DFT results

## MgCp2 adsorbed on hydroxylated monoclinic ZrO2(-111), with 4.5 bridging OH per nm², coverage 0.75 per nm², intact
RPBE-D3//r2SCAN+rVV10 results
remark: not checked against measurements; partly dissociated, with a bond stretched by over 18%; a bond of the surface opens
energy of adsorption, negative when adsorption is favorable: -1.54 eV

## amorphous Si$_{3}$N$_{4}$ with surface densities of 4.3 NH$_{2}$ and 4.3 NH per nm², H2 adsorbed on a full inhibitor layer of hexafluoroacetylacetone (enol) (bound by Hhfac + NH2* → C5HO2F6* + NH3; 1.7 per nm²), slab cell with a surface area of 1.16 nm²
HSE06-D3(BJ)//r2SCAN+rVV10 results
remark: r2SCAN+rVV10 missed its lab check on layers' densities and losses; one patch of a glass that a learned potential made; the slab has a lower form
adsorption energy for molecular (undissociated) adsorption, negative if favourable: -0.06 eV

## Co substituting for Al at the Σ3 (111)[1-10] symmetric tilt grain boundary in CsCl-type RuAl, areal solute density 3.24 atoms/nm²
PBEsol + Landauer transport results
remark: the same calculation in r2SCAN missed its lab check on pure metals' clean boundaries; what a magnetic solute adds depends strongly on the functional; the functionals differ on the solute's moment; may not be converged
spin-up areal resistance: 4.38 fΩ m²
specific resistance of the spin-down channel: 3.49 fΩ m²

## Zn–Re pair (neutral atoms, isolated), interaction energy as a fraction of the bare internuclear repulsion, lowest state identified
scalar-relativistic r2SCAN results
remark: not checked against measurements
screening function Φ(R = 0.35 Å): 0.0851
screening function Φ(R = 0.4 Å): 0.0657
screening function Φ(R = 0.45 Å): 0.0518
screening function Φ(R = 0.5 Å): 0.0413
screening function Φ(R = 0.6 Å): 0.0263
screening function Φ(R = 0.7 Å): 0.0167